Compound, Symmetry, System, measured, Method, Remark, Surface energy γ [J/m2]
orthorhombic CoNiCu, Imm2, "(010) face, 8.8 Å thick film", -, revPBE, doubtful: it includes the strain energy of another functional's geometry, 1.83
Pb4SnS2Se3, R-3m, "(11-20) surface, 8.6 Å film", -, revTPSS, doubtful: it includes the strain energy of another functional's geometry, 0.31
monoclinic Mg2MnB6, C2/m, "(001) face, 18.6 Å thick film", -, PBE, -, 1.74
tetragonal HfTa2C3, I4/mmm, "(001) face, 20.2 Å thick film", -, r2SCAN+SOC, -, 1.75
tetragonal Pd3Cu, I4/mmm, "(100) face, 7.6 Å thick film", -, PBEsol, -, 1.89
MnCo2Pd, P4mm, "(110) surface, 7.8 Å film", -, r2SCAN, doubtful: it includes the strain energy of another functional's geometry, 1.90
θ-Al2O3, C2/m, "(100) face, 22.9 Å thick film", Al2O3 (phase not stated): mean surface energy 0.905 J/m² (polycrystal), MACE-MPA-0 (machine-learned potential), -, 0.63
hexagonal CsC8, P6/mmm, "(10-10) face, 4.3 Å thick film", -, PET-OMat-S (machine-learned potential), -, 1.87
ZnHfO3, R3c, "(11-20) surface, 10.6 Å film", -, PBEsol, -, 1.46
orthorhombic Cd2SnO4, -, "(010) face, 10.0 Å thick film", -, PBE+D3(BJ), doubtful: it includes the strain energy of another functional's geometry, 1.15
hexagonal Mn3Ir, P6_3/mmc, "(0001) face, 6.0 Å thick film", -, LDA, doubtful: it includes the strain energy of another functional's geometry, 3.72
L12 PtNi3, Pm-3m, "(111) face, 4.2 Å thick film", -, WC, doubtful: it includes the strain energy of another functional's geometry, 2.11
Na3As-type Na3P, -, "(0001) face, 17.7 Å thick film", -, MACE-MPA-0 (machine-learned potential), -, 0.35
beta-Li2SO4, P2_1/c, "(100) face, 8.1 Å thick film", -, LDA, doubtful: it includes the strain energy of another functional's geometry, 0.37
1H-CaAlSi, P-6m2, "(11-20) surface, 4.2 Å film", -, r2SCAN, doubtful: it includes the strain energy of another functional's geometry, 1.11
L11 CoPt, R-3m, "(11-20) surface, 8.1 Å film", -, PET-OMat-S (machine-learned potential), -, 2.19
half-Heusler ScNiSb, -, "(110) face, 10.7 Å thick film", -, PBEsol, -, 1.60
tetragonal Li2MgZrO4, I-4m2, "(100) face, 10.5 Å thick film", -, MACE-MPA-0 (machine-learned potential), -, 0.77
monoclinic In3GaSb4, Cm, "(010) face, 6.9 Å thick film", -, r2SCAN, doubtful: it includes the strain energy of another functional's geometry, 0.48
trigonal Ga2AlSb3, P3m1, "(11-20) face, 8.8 Å thick film", -, PBEsol, doubtful: it includes the strain energy of another functional's geometry, 0.59
trigonal GaAlNP, P3m1, "(11-20) face, 6.9 Å thick film", -, AM05, doubtful: it includes the strain energy of another functional's geometry, 0.37
hexagonal ScBC, P6_3/mmc, "(11-20) face, 8.7 Å thick film", -, LDA, doubtful: it includes the strain energy of another functional's geometry, 2.99
anatase HfO2, -, "(001) face, 10.6 Å thick film", -, PBE, -, 1.22
ε-Cu3Sb, -, "(100) face, 6.4 Å thick film", -, r2SCAN, -, 0.73
monoclinic MgSnO2, P2_1/m, "(010) face, 7.0 Å thick film", -, PBE, doubtful: it includes the strain energy of another functional's geometry, 0.74
monoclinic ScGaAl2N4, Cm, "(010) face, 6.5 Å thick film", -, MACE-MPA-0 (machine-learned potential), -, 1.55
orthorhombic Al2GaPAs2, Imm2, "(100) face, 9.9 Å thick film", -, PBE, doubtful: it includes the strain energy of another functional's geometry, 0.72
MnP-type PtSi, -, "(010) face, 5.4 Å thick film", -, PBEsol, -, 1.70
HoN, Fm-3m, "(001) surface, 4.8 Å film", -, MACE-MPA-0 (machine-learned potential), -, 0.90
tetragonal Ga2S2Te, I4_1md, "(100) face, 7.2 Å thick film", -, PBE, -, 0.35
L10-ordered MnGa, -, "(110) face, 13.4 Å thick film", -, PBEsol, doubtful: it includes the strain energy of another functional's geometry, 1.73
cubic MnS2, Pa-3, "(001) face, 5.4 Å thick film", -, WC, doubtful: it includes the strain energy of another functional's geometry, 1.01